At the DFT-LDA level, ScYN2 (scandium yttrium nitride) (I4_1/amd, #141) (remark: doubtful: it includes the strain energy of another functional's geometry) shows an energy of formation of -2.21 eV per atom. According to PET-OMat-S (machine-learned potential), a free-standing 2D crystal of W3Se5S has an energy of formation of -0.60 eV per atom. According to MS2, CSiO4 (C2, #5) (remark: doubtful: it includes the strain energy of another functional's geometry) has an energy of formation of -1.73 eV per atom. At the r²SCAN level, cubic perovskite PbSnO3 (Pm-3m) shows an energy of formation of -1.58 eV per atom. At the MACE-MPA-0 (machine-learned potential) level, a sheet of PbSiSe2Te (remark: doubtful: it includes the strain energy of another functional's geometry) shows an energy of formation of -0.15 eV per atom. At the GGA-PBE level, CaCu5 (F-43m) shows an energy of formation of -0.06 eV per atom. According to DFT-LDA, LiAgO (lithium silver oxide) (R3m, #160) (remark: doubtful: it includes the strain energy of another functional's geometry) has an energy of formation of -1.00 eV per atom. At the GGA-PBE level, HfSnSi2O8 (Immm, #71) shows an energy of formation of -2.36 eV per atom. According to PET-MAD-S 1.6 (machine-learned potential), chalcopyrite copper aluminum disulfide (I-42d, #122) has an energy of formation of -0.99 eV per atom. According to GGA-PBE, WMoO6 (Pmm2) has an energy of formation of -2.03 eV per atom. According to RPBE, LuInGa2O6 (lutetium indium gallium oxide) (P-3m1, #164) (remark: doubtful: it includes the strain energy of another functional's geometry) has an energy of formation of -1.95 eV per atom. At the PET-OMAD-S (machine-learned potential) level, the K-Y-Al compound KYAl8 (C2/m, #12) shows an energy of formation of -0.07 eV per atom. At the PW91 level, the Au-Cu-Sn compound AuCu3Sn4 (P2/m, #10) shows an energy of formation of 0.01 eV per atom. At the MACE-MPA-0 (machine-learned potential) level, Cd4Mg2S3Se3 (P-3m1, #164) shows an energy of formation of -0.77 eV per atom. According to MACE-MPA-0 (machine-learned potential), Sr2PbHfO6 (strontium lead hafnium oxide) (Fm-3m, #225) has an energy of formation of -2.65 eV per atom. At the PET-MAD-S 1.6 (machine-learned potential) level, HfMo3N4 (hafnium molybdenum nitride) (P-3m1, #164) shows an energy of formation of -0.74 eV per atom. According to r²SCAN, PtPdGeSi (Pm, #6) (remark: doubtful: it includes the strain energy of another functional's geometry) has an energy of formation of -0.52 eV per atom. According to vdW-DF2, K2LuAuI6 (potassium lutetium gold iodide) (Fm-3m, #225) (remark: doubtful: it includes the strain energy of another functional's geometry) has an energy of formation of -1.49 eV per atom. According to revPBE, ordered Mg0.75Zn0.25O (P4/mmm, #123) (remark: doubtful: it includes the strain energy of another functional's geometry) has an energy of formation of -2.19 eV per atom. According to GGA-PBE, the Mo-Mn-Al compound MoMn2Al8 (C2/m, #12) has an energy of formation of -0.24 eV per atom. At the GGA-PBEsol level, the Ru-Cu compound Ru3Cu (Pmm2, #25) shows an energy of formation of 0.24 eV per atom. At the r²SCAN level, Cd2ZrSiO6 (Fm-3m) (remark: doubtful: it includes the strain energy of another functional's geometry) shows an energy of formation of -2.31 eV per atom. According to SevenNet-l3i5 (machine-learned potential), InPb2NbO6 (indium lead niobium oxide) (P4/mmm, #123) has an energy of formation of -1.67 eV per atom. At the GGA-PBEsol level, Ba2PbSnO6 (barium lead tin oxide) (P4/mmm, #123) shows an energy of formation of -2.03 eV per atom.